Computed values

We ran rev-vdW-DF2 on substitutional Zn on the Ti site 4.2 Å below the Si-terminated C49-TiSi2(021) surface (lattice constants in the order a < c < b) (remark: this method missed its lab check on pure metals; the real surface would probably be partly covered by its own adatoms) and found that its ΔE_sub (Zn from Zn(s), Ti to Ti(s)) is 4.01 eV.